Calculated properties

Calculations on IM2 (aqueous Si–O cleavage by HF$_2$⁻, Si(OSiH$_3$)F$_2$-OSiH$_3$ cluster model of SiO$_2$) (1 further explicit water, etchant at 1 mol/L, associative path; at this point: adduct) with ωB97M-V/SMD//B3LYP-D4 yield a Si-O Wiberg bond order (bond to the leaving group) of 0.53, an intrinsic atomic orbital charge on the central Si of 1.95 e and an intrinsic atomic orbital charge on the leaving O of -0.97 e.

With B3LYP-D4/C-PCM, we obtain for the first intermediate in the aqueous cleavage of the Si-Si bond of SiH3-SiH3 (a cluster model of silicon) by OH⁻ (6 further explicit waters, etchant at 1 mol/L, associative path; at this point: adduct) a Si-Si distance (bond to the leaving group) of 2.354 Å, a Si-O distance (new bond) of 1.903 Å and an angle between the new bond and the bond to the leaving group of 95 degrees.

Calculations on a Zn atom (bonded to 4 O at 1.91 to 2.11 Å) in In-Ga-Zn oxide (amorphous, 1:4:1 metal atomic ratio) (defect-free, quenched sample 8) with r²SCAN with semicore states (remark: such values missed their lab check; a learned potential made the glass) yield a quadrupole coupling C_Q of ⁶⁷Zn of -25.1 MHz.

Calculations on Cd migration by the interstitial mechanism in Ti5Si3 (P63/mcm) with r²SCAN (remark: a structure wasn't relaxed in its final electronic state) yield a magnetic moment of Cd (at the transition state) of 0 μB, a relaxation volume (at the transition state) of 22.9 Å³, a shortest Cd-Ti distance (at the transition state) of 2.36 Å and a shortest Cd-Si distance (at the transition state) of 2.89 Å.

Calculations on an O atom (bonded to 4 In; 2.84 Å from the defect) at an O vacancy with one H 3.1 Å away (charge -1; as H on metal; the missing O was bonded to 4 In; the metals nearest to the vacant site are In at 1.7 Å, In at 1.9 Å, In at 2.2 Å, In at 3.1 Å and In at 3.7 Å) in In-Ga-Zn oxide (amorphous, 10:1:1 metal atomic ratio) with r²SCAN (remark: such values missed their lab check; a learned potential made the glass; it may ionize in a larger cell; metals trap two of the electrons, and in HSE06 such forms are almost never as stable as charge +1) yield a quadrupole coupling C_Q of ¹⁷O of -1.37 MHz and a field-gradient asymmetry η of 0.41.

With PW6B95-D3(BJ)//ωB97X-D3(BJ), we obtain for the reactant complex of the gas-phase oxidative addition Rh(EtCp) + PH3 → RhH(EtCp)(PH2) (triplet) (remark: not checked against measurements) an enthalpy at 298 K relative to the separated reactants of -147.5 kJ/mol.

Calculations on the reaction Ru(cymene)(tmm)* + O* → Ru(CH2C(CH)CH2)(cymene)* + OH* on Ru(0001) precovered with 5.0 O per nm² (1.59 nm² cell, cymene: p-cymene, tmm: trimethylenemethane) with optB88-vdW//rev-vdW-DF2 (remark: the same calculation in rev-vdW-DF2 missed its lab check on clean surfaces' barriers; the clean surface's cell may differ in width) yield an energy of the transition state less that on the clean surface, both relative to the gas of 0.42 eV.

With r²SCAN, we obtain for the recoil ejection of HfCl3 from the surface of chlorinated monoclinic HfO2(-111), with 2.3 terminal Cl and 6.9 bridging Cl per nm² (kick along the outward normal to the group HfCl3 as a whole with ligands that it shared with its neighbours, which has 4 Hf-O and 5 Cl-Hf bonds to the surface and whose Hf lies 2.16 Å below the highest atom, 1.31 nm² cell at 0 K) a mean length of its Hf-O bonds to the surface (before the kick) of 2.05 Å, a mean length of its Cl-Hf bonds to the surface (before the kick) of 2.75 Å, a mean Hf-Cl bond length within the group (before the kick) of 2.60 Å, a total Bader charge of the group (before the kick) of 0.60 e, a Bader charge of the kicked Hf (before the kick) of 2.54 e and a mean Bader charge of the Hf bonded to it (before the kick) of 2.57 e.

With r²SCAN ΔSCF on r²SCAN+rVV10 geometries, we obtain for a Hf atom (in C9H24HfN3; bonded to 3 N, and to 2 O of the surface) of the adsorbed product of the step O-H* + Hf(NEtMe)4 → O-Hf(NEtMe)3* + HNEtMe on ZnO(10$\bar{1}$0) (wurtzite), hydroxylated, with 3.0 terminal OH/nm², 3.0 bridging OH/nm² and 3.0 H$_2$O/nm² (coverage 0.75 per nm²) (remark: not checked against measurements; the product may have lower forms; less sure for a transition metal in a compound) a core-level Hf 4f7/2 binding-energy shift (relative to Hf bonded to 4 N in gaseous Hf(NEtMe)4) of -0.24 eV, an initial-state part of the Hf 4f7/2 shift (relative to Hf bonded to 4 N in gaseous Hf(NEtMe)4) of 0.46 eV and a final-state (screening) part of the Hf 4f7/2 shift (relative to Hf bonded to 4 N in gaseous Hf(NEtMe)4) of -0.70 eV.

Calculations on the etch step (*O)2SiF2 + HF(g) + NH3(g) → (*O)SiF3 + *OH + NH3(g) (HF breaking the Si-O back bond, with NH3 as the proton's relay; once the site has reacted with 1 HF) on amorphous SiO2 with 1.4 free OH per nm² (at the Si that starts bonded to F at 1.58, F at 1.58, O at 1.59 and O at 1.61 Å, whose 1.59 Å bond breaks, 1.45 nm² cell) with HSE06-D3(BJ)//r²SCAN+rVV10 (remark: not checked against measurements; one patch of a glass that a learned potential made; one site of one small amorphous model; the surface is metastable, as it has a lower form) yield a co-adsorption energy of both molecules before reaction (negative if bound) of -1.26 eV.

Calculations on thermal ALD of CoSi2 on Co/Si-terminated CoSi2(110) from Co(CH2CHCH2)(CO)3, then SiH3Cl (doses: 10 Pa for 2 s then 100 Pa for 10 s, with 5 s purges) with a mean-field microkinetic model on rev-vdW-DF2 (worse than guessing on published processes) (remark: this model missed its lab check; the model has no sink for the precursor's carbon, so any that stays limits growth; saturation is unsure, as dense layers rebuild the surface; no growth of CoSi2, with solid SiC favoured; that may be false, as this functional puts deposition too far uphill) yield a net Co growth per cycle (200 °C) of 0.00 atoms/nm², a net Si growth per cycle (200 °C) of 0.00 atoms/nm², a net Co growth per cycle (300 °C) of 0.00 atoms/nm², a net Si growth per cycle (300 °C) of 0.00 atoms/nm², a net Co growth per cycle (400 °C) of 0.0085 atoms/nm² and a net Si growth per cycle (400 °C) of 0.017 atoms/nm².

With DD-RSH-CAM, we obtain for Bi-site Pt in paraguanajuatite (bismuth(III) selenide) (remark: a further charge may be stable; this method missed its lab check) a highest stable charge of 1 e and a lowest stable charge of -1 e.

Calculations on the band of the bend of OH bonded to Ga (the lower in wavenumber of 2 such; one mode per cell) at the reacting site after the step O-GaMe2* + H2O → O-GaMe(OH)* + CH4 (earlier: GaMe3 binds at O-H and loses Me as CH4) on a-InGaZnO$_4$ surface at a coverage of 6.9 OH/nm² (1.2 nm² cell) with GGA-PBEsol (remark: not checked against measurements; one small patch, and a learned potential made the glass; the product may have lower forms) yield an infrared intensity (per cell, field normal to the surface) of 8.9 km/mol.

With RPBE on r²SCAN geometries, we obtain for gold interstitial in amorphous Zr$_{41}$Si$_{11}$N$_{48}$ (relaxed from the largest voids, mean over sites) (remark: the same calculation in r2SCAN missed its lab check; a learned potential made the glass; single hops understate the barrier to diffusion) a barrier of the easiest single hop of 0.90 eV and a solution energy at the easiest hop's saddle (against bulk Au) of 1.44 eV.

With GGA-PBEsol, we obtain for AlN in the NaCl (B1) structure containing 16.7% beryllium and 16.7% zirconium on the metal sites (stress-free, one quasi-random Al32Be8Zr8N48 cell) (remark: the same calculation in r2SCAN+rVV10 missed its lab check) an energy relative to the wurtzite phase of 160.9 meV per formula unit.

Calculations on O-site C in rutile tin dioxide (P4$_2$/mnm, No. 136) (net spin 0 μB at charge +4 and 1 μB at charge +3, in a metastable form at charge +3) with HSE06 (remark: it has rearranged away from the named sites; one charge is never the lowest (negative U); the same atoms are lower as another defect; an unsure charge correction; such energies were too low in their lab check) yield a vertical photoionization energy (electron release from charge +3) of 1.45 eV and a vertical emission energy if radiative (hole capture at charge +3) of 1.42 eV.

With r²SCAN, we obtain for a defect pair of C-site S and Si-site vanadium in 4H-silicon carbide (4H polytype, charge +1, C3v symmetry, atom: the defect's S, with 3 Si and 1 V as neighbours) a single-atom (Einstein) wavenumber (stiffest axis, with all other atoms held) of 407 cm-1, a single-atom (Einstein) wavenumber (middle axis, with all other atoms held) of 406 cm-1 and a single-atom (Einstein) wavenumber (softest axis, with all other atoms held) of 393 cm-1.

Calculations on P at an interstitial site in cubic tantalum (Im$\bar{3}$m, No. 229) (under 1 bar of P2, if no compound forms) with RPBE on rescaled r²SCAN geometries (remark: not checked against measurements; beyond the dilute limit, so only a formal value) yield a log10 of the solubility in P atoms per host atom (100 °C) of -0.4.

Calculations on thermal ALD of Mo on Mo(111) from MoCp(CO)2(NO), then O3, then H2 (doses: 10 Pa for 2 s then 100 Pa for 10 s then 100 Pa for 10 s, with 5 s purges) with a mean-field microkinetic model on optB88-vdW//rev-vdW-DF2 (worse than guessing on published processes) (remark: this model missed its lab check; the precursor already loosens a ligand as it lands; the model has no sink for the precursor's carbon, so any that stays limits growth; saturation is unsure, as dense layers rebuild the surface; self-limited growth) yield a net Mo growth per cycle (400 °C) of 4.8 atoms/nm².

With r²SCAN+rVV10, we obtain for Mo/Al(111) (single adatom, 1.5% biaxial compression) (remark: this method missed its lab check on metal adatoms; a lower site may have been missed; functionals disagree on its spin) an adsorption energy from the free atom (negative if bound) of -2.556 eV.

Calculations on a Ti atom (bonded to 1 O at 1.84 Å and 5 N at 2.10 to 2.22 Å; bonded to the added O; in the electrode's outer plane) at interstitial O (1.8 Å into the amorphous SiO2 from the electrode's outer plane) in a stack of TiN(001)/amorphous SiO$_2$/TiN(001) with an excess of 1.7 O atoms nm⁻² with r²SCAN ΔSCF (remark: atoms' shifts narrowly missed their lab check; one small model of the interface) yield a core-level Ti 2p binding-energy shift (relative to the same atom without the defect) of 0.60 eV.

Calculations on adsorbed RhCl3 on Rh(111) with preadsorbed CH3 at 7.0 per nm² (slab area 1.01 × 10⁻¹⁴ cm² per cell) with rev-vdW-DF2 (remark: this method missed its lab check on clean surfaces) yield an adsorption energy (negative if bound) of -3.62 eV.

With r²SCAN ΔSCF, we obtain for a defect pair of P-site N and P-site Te in zinc-blende gallium phosphide (charge +1, atom: N with 4 Ga at 2.01 to 2.07 Å, part of the defect) (remark: such values missed their lab check; one k-point can split like atoms by about 0.3 eV) a core-level N 1s binding-energy shift (relative to N on P's site at charge 0) of 0.33 eV, an initial-state part of the N 1s shift (relative to N on P's site at charge 0) of 0.33 eV and a final-state (screening) part of the N 1s shift (relative to N on P's site at charge 0) of 0.00 eV.

Calculations on the gas-phase dissociation VCl3(NiPr2) → VCl3 + NiPr2 with B2GP-PLYP-D3(BJ)//ωB97X-D3(BJ) (remark: not checked against measurements; spin-contaminated) yield a bond dissociation energy at 0 K of 2.38 eV.

Calculations on the etch step (*Ge)(*Si)(*SiF)GeF + F(g) → (*Ge)(*Si)GeF2 + *SiF• (F• breaking the Ge-Si dimer bond, from the Ge side) on Si$_{0.5}$Ge$_{0.5}$(100) 2×1 with a single F bonded to each dimer atom (at a site where one Ge atom starts bonded to F at 1.74, Si at 2.40, Si at 2.47, Ge at 2.44 Å, 1.22 nm² cell) with RPBE//r²SCAN+rVV10 (remark: not checked against measurements; one random arrangement of the alloy) yield a reaction energy (from the separated reactants to the product) of -2.85 eV.

With HSE06, we obtain for O-site F in monoclinic zirconium dioxide (on the 4e site with 3 Zr + 1 O neighbours at a mean 2.21 Å) (remark: the host's gap may be too narrow; this method missed its lab check) a transition level above valence band (+1/0) of 5.13 eV and a transition level below conduction band (+1/0) of 0.16 eV.

With HSE06 ΔSCF on r²SCAN geometries, we obtain for an In atom (with a share of the trapped electrons; neighbours O at 2.14, 2.17 and 2.30 Å; nearest metal Zn at 2.74 Å; 1.99 Å from the defect) at an O vacancy with one H 3.0 Å away (charge -1; as H on metal; the missing O was bonded to 2 Ga and 1 Zn; the metals nearest to the vacant site are Zn at 1.8 Å, In at 2.0 Å, In at 2.5 Å, Ga at 3.3 Å and Ga at 3.5 Å) in amorphous In-Ga-Zn oxide (In:Ga:Zn = 2:3:1) (remark: not checked against measurements; a learned potential made the glass; metals trap two of the electrons, and in HSE06 such forms are almost never as stable as charge +1; includes a lasting rearrangement of the glass; without the cell's charged background, about 0.2 eV higher per unit of positive charge) a core-level In 3d binding-energy shift (relative to its element's mean in the defect-free film) of -0.42 eV.

With LAK on r²SCAN geometries, we obtain for a Zn atom (with a share of the trapped electrons; neighbours O at 1.87 Å; nearest metal Zn at 2.45 Å; 3.75 Å from the defect) at an O vacancy holding one H (charge -1; as H on metal; the missing O was bonded to 2 Ga and 1 Zn; nearest metals Ga at 1.6 Å, Zn at 2.0 Å, Ga at 2.9 Å, Zn at 3.0 Å and Zn at 3.3 Å) in non-crystalline Ga-Zn oxide of metal composition Ga:Zn = 1:5 (remark: such values missed their lab check; a learned potential made the glass; metals trap two of the electrons, and in HSE06 such forms are almost never as stable as charge +1) a quadrupole coupling C_Q of ⁶⁷Zn of -51.1 MHz and a field-gradient asymmetry η of 0.10.

Calculations on an N atom (in H3N2; bonded to 2 H and N, and to In of the surface) of the adsorbed product of the step N2H4 → NHNH2* + H* (N2H4 dissociates at a bond to H) on clean InP(110) (coverage 0.68 per nm²) with r²SCAN ΔSCF on r²SCAN+rVV10 geometries (remark: its lab check passed, but had no case like this; the product may have lower forms) yield a core-level N 1s binding energy (from the vacuum level of the adsorbate-free surface, calibrated to one measured line) of 404.91 eV.

Calculations on the transition state of the gas-phase protolysis Al(N(CH3)2)3 + CH3SH → Al(N(CH3)2)2(CH3S) + HN(CH3)2 (singlet path) with ωB97X-D3(BJ) yield a H-N distance (forming bond) of 1.59 Å and a H-N Mayer bond order (forming bond) of 0.16.

Calculations on a regular Si-Si bond with added N near the interface of SiO2 on Si0.75Ge0.25(001) strained to Si (1.6 Å into the Si0.75Ge0.25 from interface 1) with HISS (remark: one site in one model; one charge is only metastable; the defect moves or rebonds away from this site; its rebonding leaves an atom further out short of a bond; the same calculation in HSE06 missed its lab check) yield a transition level above valence band of Si0.75Ge0.25 (+1/0) of 1.26 eV.

With r²SCAN, we obtain for Hf on In's site next to interstitial F in bixbyite In2O3 (Ia-3) (charge 0, on the In site with 6 O at 2.13 to 2.23 Å) a Bader charge of O (mean over 2 atoms 2.0 Å from the defect's centre) of -1.29 e, a Bader charge of O (one atom 2.1 Å from the defect's centre) of -1.31 e, a Bader charge of O (one atom 2.5 Å from the defect's centre) of -1.32 e, a Bader charge of In (mean over 2 atoms 2.9 Å from the defect's centre) of 1.98 e, a Bader charge of O (one atom 3.0 Å from the defect's centre) of -1.32 e and a Bader charge of In (one atom 3.1 Å from the defect's centre) of 1.96 e.